r²SCAN predicts that an In atom (bonded to 6 O at 2.14 to 2.34 Å) in InGaZnO₄ (amorphous, quench rate = 3 K/ps) (defect-free, melt-quenched sample 2) (remark: such values missed their lab check, which had only other elements; a learned potential made the glass) has a C_Q (e²qQ/h) of ¹¹⁵In of 197 MHz and an asymmetry ηQ of the quadrupole coupling tensor of 0.40. rev-vdW-DF2//r2SCAN+rVV10 gives the reaction F* + MoOCl4 → Cl* + MoOFCl3 on amorphous Al₂O₃ surface with 7.2 F atoms per nm² (lateral cell area: 1.11 nm²) (remark: not checked against measurements; one patch of a glass that a learned potential made; the slab has a lower form) a reaction energy before product desorption, relative to the separated reactants of -0.15 eV, an overall reaction energy, separated reactants to separated products of 0.14 eV and an E_des of the gaseous product of 0.29 eV. transition-state theory on rev-vdW-DF2//r2SCAN+rVV10 gives the reaction PH3(g) → PH2* + H* (dissociative adsorption; PH2 goes to the Si atom and H to the Ga atom) at the two atoms of one dimer (bare Si and bare Ga) on clean Si(001)-2×1 (2.36 nm² cell) (remark: r2SCAN+rVV10 missed its lab check on barriers; the adsorbed state is at another site) a log10 k (s⁻¹) for barrier crossing from the adsorbed state, 400 °C of 5.3, a log10 k (s⁻¹) for barrier crossing from the adsorbed state, 600 °C of 7.0, a log10 k (s⁻¹) for barrier crossing from the adsorbed state, 800 °C of 8.1 and a log10 k (s⁻¹) for barrier crossing from the adsorbed state, 1000 °C of 8.8. harmonic transition-state theory on rev-vdW-DF2 gives the reaction Ir(EtCp)(cod)* → Ir(cyclo[C(CHCH3)CHCHCHCH])(cod)* + H* on Al/Ir-terminated IrAl(110) (cod: 1,5-cyclooctadiene) (remark: this method missed its lab check on barriers) a log₁₀ of the forward rate constant kf (s⁻¹) at 200 °C of 5.7, a log₁₀ of the forward rate constant kf (s⁻¹) at 300 °C of 6.9, a log₁₀ of the forward rate constant kf (s⁻¹) at 400 °C of 7.8, a log10 kb (s⁻¹ per site, unit coverages) at 300 °C of -6.1 and a log₁₀ of the surface reaction probability per collision from the gas phase at 300 °C of -2.7. transition-state theory on ωB97M-V//r2SCAN+rVV10 gives the reaction O-H* + O-Hf(NEt2)3* → (O)2Hf(NEt2)2* + HNEt2 (later ligand exchange; following O-H* + Hf(NEt2)4 → O-Hf(NEt2)3* + HNEt2; the grafted Hf is bonded to two O of the surface) on hydroxylated m-HfO₂(-111) (2.3 terminal OH nm⁻², 2.3 bridging OH nm⁻²) (1.31 nm² slab cell) (remark: r2SCAN+rVV10 missed its lab check on barriers; a higher saddle may lie on the way; the products lie above the transition state) a log₁₀ of the first-order rate constant for barrier crossing at 100 °C, in s⁻¹ of 3.1, a log₁₀ of the first-order rate constant for barrier crossing at 200 °C, in s⁻¹ of 5.2, a log₁₀ of the first-order rate constant for barrier crossing at 300 °C, in s⁻¹ of 6.6 and a log₁₀ of the first-order rate constant for barrier crossing at 400 °C, in s⁻¹ of 7.6. transition-state theory on ωB97M-V//r2SCAN+rVV10 predicts that the reaction O-Hf(NMe2)3* + H2O → O-Hf(NMe2)2(OH)* + HNMe2 (co-reactant's ligand exchange; following O-H* + Hf(NMe2)4 → O-Hf(NMe2)3* + HNMe2; the grafted Hf is bonded to two O of the surface) on monoclinic ZrO₂(-111) with a bridging hydroxyl coverage of 4.5 OH/nm² (1.33 nm² slab cell) (remark: r2SCAN+rVV10 missed its lab check on barriers; the barrier may be largely the molecule's release from another site) has a base-10 logarithm of the per-site rate (s⁻¹, per free site) of barrier crossing from the gas at 1 Torr and 300 °C of 0.7, a base-10 logarithm of the per-site rate (s⁻¹, per free site) of barrier crossing from the gas at 1 Torr and 400 °C of 0.9, a log10 k (s⁻¹) for barrier crossing from the adsorbed state, 100 °C of -4.8, a log10 k (s⁻¹) for barrier crossing from the adsorbed state, 200 °C of -1.1, a log10 k (s⁻¹) for barrier crossing from the adsorbed state, 300 °C of 1.4 and a log10 k (s⁻¹) for barrier crossing from the adsorbed state, 400 °C of 3.1. transition-state theory on ωB97M-V//PBE0-D3(BJ) with Lindemann falloff predicts that the gas-phase reaction Cu(iPr-amd) → CuH + CH3CH(CH3)NC(CH3)NC(CH3)CH3 (iPr-amd: N,N'-diisopropylacetamidinate) (remark: this method missed its lab check on main-group rates; the saddle lies below the separated products) has a log10 of the pressure-dependent rate constant in s⁻¹ at 300 °C and 100 Pa of N₂ of 5.8. r2SCAN+rVV10 predicts that one Cr atom on a free-standing trigonal-prismatic (1H) MoS₂ monolayer missing one S atom from its upper face (relaxed adsorption geometry, approach from above, periodic sheet of 80 atoms) has a HOMO energy referenced to vacuum at the atom-bearing face of -5.37 eV and an energy of the lowest unoccupied state referenced to the atom-side vacuum level of -4.79 eV. ωB97M-V//ωB97X-D3(BJ) gives the reactant complex of the gas-phase silylation RhCl(CO)2 + SiH2Cl2 → Rh(SiHCl2)(CO)2 + HCl (singlet) (remark: not checked against measurements) an enthalpy change from the free reactants at 298 K of -81.4 kJ mol⁻¹. r2SCAN-D4/SMD//B3LYP-D4 gives the aqueous cleavage of the Si-N bond of Si(OH)3-NH2 (a cluster model of silicon nitride) by HF with H3O⁺ (3 further explicit waters, etchant at 1 mol/L, its parts already together, associative path) (remark: this method missed its lab check; ωB97M-V's Si-N barriers are far below those from measured etch rates) a Gibbs free energy of activation ΔG‡ at 25 °C for the greatest climb from the reactants or any previously reached minimum of 26.9 kJ mol⁻¹ and a log10(k_Eyring/s⁻¹) per bond at 25 °C with 1 mol/L pre-associated etchant of 8.1. optB88-vdW//r2SCAN+rVV10 gives the reaction [C4H9O3P]H* + HfCl4 → [C4H9O3P]HfCl3* + HCl at a full inhibitor layer of butylphosphonic acid (bound by BuPO3H2 + OH* → PC4H10O3* + H2O; 5.6 per nm²) on Cu2O(100) with 5.6 bridging OH per nm² (a model of copper's native oxide) (1.43 nm² cell) (remark: not checked against measurements; from a constrained structure, not a true saddle) an apparent barrier (transition state vs. separated reactants) of 4.07 eV and an activation barrier from the adsorbed state of 4.49 eV. HSE06 gives Fe on Si's site in alpha-Si3N4 (space group P31c) (on the 6c site with 4 N neighbours at a mean 1.74 Å) (remark: this method missed its lab check on levels) a free-to-bound emission linewidth at 300 K (hole capture in charge state -2) of 0.63 eV. r2SCAN+rVV10//rev-vdW-DF2 predicts that CHCO* → CHC* + O* on Rh(111) precovered with 6.0 O/nm² (simulation cell of 1.01 nm² in the surface plane) (remark: the same calculation in rev-vdW-DF2 missed its lab check on clean surfaces' barriers; the barrier may be too high, as the path starts above the reactants' lowest state; the layer rearranges into a higher form than its reference, and a lower one may exist; the slab's lower magnetic state isn't used) has a reaction barrier measured from the adsorbed reactant of 2.56 eV, an Ea,rev (from separately adsorbed products) of 1.73 eV and a ΔΔE_TS (covered − clean, each vs. gas phase) of 1.28 eV. HSE06 ΔSCF on r2SCAN+rVV10 geometries predicts that a C atom (in C5HF6O2; bonded to 3 F and C; C-F 1.31 to 1.42 Å, C-C 1.57 Å) of reacted hexafluoroacetylacetone (enol) (split into C5HF6O2 (on Ga and O) and H (on O)) on bare β-Ga2O3(010) (coverage 0.73 per nm²) (remark: its lab check passed, but had no case like this; the surface is metastable, as it has a lower form; other products may be lower; less sure, as electrons probably drifted into a level that the hole pulls down) has a C 1s core-electron binding energy (CEBE) from the adsorbate-free substrate's vacuum level on a scale anchored to one measured line of 298.49 eV. B3LYP-D4/C-PCM with 12 explicit outer waters gives the aqueous [Zn(C₆H₅O₃)(H₂O)₄]⁺ ion (octahedral, singlet, ligand bound by 1 carbonyl O and 1 phenolic O; ligand, in any protonation state: maltolate) (remark: a structure keeps a stray imaginary mode) a mean bond length from Zn to the ligand's phenolic O of 2.105 Å, a mean bond length from Zn to the ligand's carbonyl O of 2.108 Å, a ⟨r(Zn–OH2)⟩ of 2.156 angstrom, a number of hydrogen bonds accepted from the solute by outer-shell water molecules of 7 and a total number of HBs accepted from the outer solvating waters of 6. transition-state theory on rev-vdW-DF2//r2SCAN+rVV10 predicts that the reaction Ru(chd)(CO)3 → Ru(chd)(CO)2* + CO (Ru(chd)(CO)3 = tricarbonyl(1,3-cyclohexadiene)ruthenium) on a-SiO₂ slab with 4.1 surface OH per nm² (cell footprint 1.45 nm², gas pressure set to 10 Pa) (remark: this method missed its lab check on sticking probabilities; a lower path may exist; one patch of a glass that a learned potential made; the slab has a lower form; with estimated vibrations) has a log10 of the site-normalised net rate (s⁻¹) at 150 °C, parallel reactions not considered of -12.8, a log10 of the site-normalised net rate (s⁻¹) at 250 °C, parallel reactions not considered of -10.4, a log10 of the site-normalised net rate (s⁻¹) at 350 °C, parallel reactions not considered of -8.8 and a log10 of the site-normalised net rate (s⁻¹) at 450 °C, parallel reactions not considered of -7.6. r2SCAN+rVV10 gives initially bare Mo(110), after adsorbing 28.6 F per nm² (0.84 nm² cell) (remark: a rebuilt layer, which a real surface needn't reach; this method missed its lab check on level shifts) an electron work function of 6.83 eV and a work function change relative to the unmodified surface of 2.17 eV. r2SCAN+rVV10 predicts that SiMe3(OMe) adsorbed on Si(100)-(2×1), with one H on each dimer atom (coverage 0.85 × 10¹⁴ cm⁻², molecular state) has a d_min(O_ads···H_surf), nonbonded of 2.46 angstrom and a maximum adsorption-induced Si–C bond length change of 0.012 angstrom. ωB97M-V/SMD//B3LYP-D4 with 12 explicit outer waters gives the aqueous species MoO₂F₃(OH)³⁻ (octahedrally coordinated, doublet spin state) an intrinsic atomic orbital charge summed over the explicit outer waters of -0.84 e. r2SCAN on r2SCAN+rVV10 geometries gives the reaction Si-H + H2 → Si-H + H2 of one molecule with one Si-H bond in hydrogenated amorphous silicon nitride (a-SiN:H, 20 at.% H, Si₄₄N₆₂H₂₆ supercell) (cleavage of one typical 1.47 Å bond between the attacked Si (bonded to 1 H, 3 N) and H (bonded to 1 Si)) (remark: the same calculation in r2SCAN+rVV10 missed its lab check on reaction energies; the glass is a bond-switching model; an exchange, so it measures only a rearrangement of the glass) an energy change on reaction (starting from the free gas and the empty glass, by-product lost to the gas phase, negative if energetically favoured) of 0.00 eV. CCSD(T)//ωB97X-D3(BJ) gives the gas-phase dissociative electron attachment e⁻ + ZnEt(vinyl) → ZnEt⁻ + C2H3 (remark: not checked against measurements) a thermodynamic threshold (T = 0 K) of 2.70 eV. a collision-limit estimate on ωB97M(2)//PBE0-D3(BJ) gives the gas-phase reaction MgCp(NEt2) → MgCp + NEt2 (remark: not checked against measurements) an upper bound on log10(k∞/s⁻¹) at 200 °C of -13.4, an upper bound on log10(k∞/s⁻¹) at 300 °C of -7.8 and an upper bound on log10(k∞/s⁻¹) at 400 °C of -3.9. r2SCAN+rVV10 predicts that wurtzite AlN with Nd on 8.33% of the cation sites (stress-free, one quasi-random Al44Nd4N48 cell) (remark: this method missed its lab check) has a piezoelectric coupling coefficient kt^2 of 6.7 %. a collision-limit estimate on CCSD(T)//PBE0-D3(BJ) predicts that the gas-phase reaction Si(nPr)Cl3 → SiCl3 + nPr (remark: not checked against measurements) has an upper bound on log10(k∞/s⁻¹) at 200 °C of -22.2, an upper bound on log10(k∞/s⁻¹) at 300 °C of -14.7 and an upper bound on log10(k∞/s⁻¹) at 400 °C of -9.5. ωB97X-D3(BJ) gives gaseous Ru(CO)3(NH3)⁺ (doublet, cation of: amminetricarbonylruthenium) a zero-point energy correction of 1.766 eV. binary-encounter-Bethe (BEB) theory on Hartree-Fock orbitals with an ωB97M-V threshold predicts that gaseous As(OMe)3 (name: trimethoxyarsine) (remark: not checked against measurements) has a total electron ionization cross section at 70 eV of 15.5 Å², a total electron ionization cross section at 100 eV of 15.5 Å², a total electron ionization cross section at 200 eV of 12.8 Å², a total electron ionization cross section at 500 eV of 7.72 Å² and a total electron ionization cross section at 1000 eV of 4.73 Å². ωB97M-V//ωB97X-D3(BJ) predicts that gaseous ZnCl(AsH3) (name: (arsine)chlorozinc) (remark: not checked against measurements) has an adiabatic electron affinity (optimised anion fragmented but still loosely held together) of 2.18 eV. scalar-relativistic r2SCAN predicts that the technetium–lanthanum neutral-atom pair in isolation (lowest electronic state found, unrestricted calculation) has a number of spin-up minus spin-down electrons with the atoms 1 Å apart of 0.00, a number of spin-up minus spin-down electrons with the atoms 1.1 Å apart of 0.00, a number of spin-up minus spin-down electrons with the atoms 1.2 Å apart of 0.00, a number of spin-up minus spin-down electrons with the atoms 1.3 Å apart of 0.00, a number of spin-up minus spin-down electrons with the atoms 1.4 Å apart of 0.00 and a number of spin-up minus spin-down electrons with the atoms 1.5 Å apart of 0.00. rev-vdW-DF2 gives O diffusion toward the bulk at the Al-terminated Al₃Ti(110) surface (10.0 oxygen adatoms per square nanometer (7 per cell), all left on the surface but the most weakly bound, which moves from its best surface site to its best buried site no deeper than 2.15 Å) (remark: not checked against measurements; the layer reconstructs the surface, and other reconstructions may be lower; metastable, as a structure with one of the layer's atoms under the surface lies lower) an overall electronic energy barrier (w/o ZPVE) of 0.72 eV. optB88-vdW//rev-vdW-DF2 gives N-adsorbed RhSi(011) (MnP-type, Si-terminated, axes b < a < c) (simulation cell of 1.58 nm² in the surface plane) (remark: not checked against measurements; the surface itself rearranges; at best metastable in rev-vdW-DF2) a ΔEf per adsorbate at 13.9 nm^-2 vs. N₂(g), mean of 0.68 eV. LAK on r2SCAN geometries predicts that an H atom (neighbours Ga at 1.63 Å (which has 3 O), In at 2.07 Å (4 O); nearest O at 2.61 and 2.69 Å) at an O vacancy holding one H (charge 0; as H on metal; the missing O was bonded to 1 In and 2 Ga; nearest metals Ga at 1.9 Å, In at 1.9 Å, Ga at 2.1 Å, Ga at 3.1 Å and Ga at 3.6 Å) in amorphous In-Ga-Zn oxide (In:Ga:Zn = 2:3:1) (remark: a learned potential made the glass; this form is never the stable one in HSE06) has a s-orbital spin population in the atom's PAW sphere of 0.020 electrons. B3LYP-D4/C-PCM predicts that the aqueous cleavage of the Si-O bond of Si(CH3)(OH)2-OSi(OH)3 (a cluster model of a low-k organosilicate) by HF (3 further explicit waters, etchant at 1 mol/L, associative path) (remark: this method missed its lab check) has a Gibbs free energy increase at 25 °C between the two points that define the ωB97M-V barrier of 64.6 kJ mol⁻¹.